Computed values

NiB2S4O16 [C2/c]; DFT-HSE06; electronic contribution to the dielectric constant: 2.46; index of refraction (n): 1.57; double refraction: 0.026; optical reflectivity at photon energies below E_g: 0.049; high-frequency polarizability α_∞: 21.1 Å³ per formula unit
Ti4C3N [R-3m]; DFT-r2SCAN (remark: without LO-TO splitting); maximum zone-center phonon frequency (no LO-TO splitting): 738 cm^-1
KSbF6 [P42/mcm], holes; HSE06 + SOC (remark: The holes are so heavy that they may hop rather than move in bands, which the calculation assumes); (PF/τ)_max (300 K): 8.8 ×10¹⁰ W/(m K² s); (PF/τ)_max (600 K): 8.3 ×10¹⁰ W/(m K² s); (PF/τ)_max (900 K): 8.1 ×10¹⁰ W/(m K² s)
4H-SiC [P63mc], holes; PBEsol on HSE06 bands + SOC; phonon cutoff energy: 121 meV
AgFeCr4Se8 [F-43m], at a temperature of 600 K; DFT-r2SCAN; phonon frequency below which 50% of the heat is carried: 30 cm^-1; phonon frequency below which 90% of the heat is carried: 109 cm^-1
ScCuGe [P-62m]; r2SCAN + SOC (remark: The undoped crystal's own electrons and holes change the coefficient by 10 μV/K or more up to 10²¹ per cm³ at 300 K, up to 10²¹ at 600 K and up to 10²¹ at 900 K, and the second set's often at heavier doping and lower temperature too. Those values, of which some even have their sign reversed, hang on the overlap, and on giving electrons and holes the same relaxation time. r2SCAN can close a real gap. HSE06 gives these bands no gap); undoped conductivity σ along lattice vector a divided by scattering time τ at 300 K: 44 ×10¹⁸ per Ω m s; undoped conductivity σ along lattice vector a divided by scattering time τ at 600 K: 44 ×10¹⁸ per Ω m s; undoped conductivity σ along lattice vector a divided by scattering time τ at 900 K: 45 ×10¹⁸ per Ω m s; intrinsic σ/τ along c at 300 K: 120 ×10¹⁸ per Ω m s; intrinsic σ/τ along c at 600 K: 120 ×10¹⁸ per Ω m s; intrinsic σ/τ along c at 900 K: 120 ×10¹⁸ per Ω m s
BaSi6ON8 [Imm2], at a temperature of 600 K; DFT-r2SCAN; phononic part of the thermal conductivity: 7.3 W m⁻¹ K⁻¹; isotope-pure lattice thermal conductivity (LTC): 7.4 W m⁻¹ K⁻¹; κ_L at 100 nm grain size: 6.2 W m⁻¹ K⁻¹; phononic thermal diffusivity: 2.5 mm²/s; ρc_v: 2.89 MJ/(m³ K); heat-capacity-weighted relative anharmonic linewidth (% of phonon frequency): 1.5
SrCu2O3 [Cmmm], at a temperature of 300 K; DFT-r2SCAN; median heat-carrier speed in the most thermally conductive direction: 2.8 km s⁻¹; median lifetime of phonons carrying heat along the best-conducting direction: 4.9 ps
Ho2MgSe4 [Fd-3m]; r2SCAN+rVV10; vibrational Helmholtz energy A_vib at 50 K: 26 meV/atom; vibrational Helmholtz energy A_vib at 100 K: 20 meV/atom; vibrational Helmholtz energy A_vib at 200 K: -3 meV/atom; vibrational Helmholtz energy A_vib at 298 K: -37 meV/atom; vibrational Helmholtz energy A_vib at 600 K: -186 meV/atom; vibrational Helmholtz energy A_vib at 1000 K: -442 meV/atom
C40 CrSi2 [P6222]; HSE06 + SOC; undoped electrical conductivity over relaxation time at 900 K: 0.0036 ×10¹⁸ per Ω m s
BaGa2O4 (barium gallate) [P6_3], at a temperature of 300 K; DFT-r2SCAN; phononic part of the thermal conductivity for heat flow along the crystallographic a axis: 1.0 W m⁻¹ K⁻¹; lattice contribution to the b-axis thermal conductivity: 1.0 W m⁻¹ K⁻¹; c-axis lattice thermal conductivity: 1.5 W m⁻¹ K⁻¹
beta-quartz-type aluminium orthophosphate, n-type carriers; r2SCAN + SOC; S (300 K, doping 1e+18 cm⁻³): -413 μV/K; S (300 K, doping 1e+19 cm⁻³): -220 μV/K; S (300 K, doping 1e+20 cm⁻³): -72 μV/K
HoIrGe2 [Immm]; DFT-r2SCAN (remark: without LO-TO splitting); maximum zone-center phonon frequency (no LO-TO splitting): 269 cm^-1
LiNb3O8 (lithium triniobate) [C2/c]; DFT-HSE06; electronic contribution to the dielectric constant: 4.83; index of refraction (n): 2.20; double refraction: 0.143; optical reflectivity at photon energies below E_g: 0.140; high-frequency polarizability α_∞: 18.5 Å³ per formula unit
α-molybdenum monoboride, at a temperature of 300 K; DFT-r2SCAN (remark: metallic, and in good metals electrons carry most of the heat; the lattice part leaves out scattering by electrons, so may be too high); carrier thermal conductivity at 300 K according to the Wiedemann–Franz law: 55 W m⁻¹ K⁻¹; phononic part of the thermal conductivity: 42 W m⁻¹ K⁻¹; isotope-pure lattice thermal conductivity (LTC): 75 W m⁻¹ K⁻¹; κ_L at 100 nm grain size: 20 W m⁻¹ K⁻¹; phononic thermal diffusivity: 14 mm²/s; ρc_v: 2.96 MJ/(m³ K); heat-capacity-weighted relative anharmonic linewidth (% of phonon frequency): 0.26
Ba2LaBiO6 [C2/m]; DFT-r2SCAN; highest polar LO phonon frequency: 618 cm^-1